Simulation summary

GFN1-xTB (tight binding) gives B₅AlN₄P₂ in R3 (under biaxial strain of +0.5% in the (0001) plane) a hole mass (harmonic mean over directions) of 0.626 m_e, an energy relative to the unstrained cell of 0.688 meV/atom and a mean in-plane stress, positive in tension of 2.368 GPa.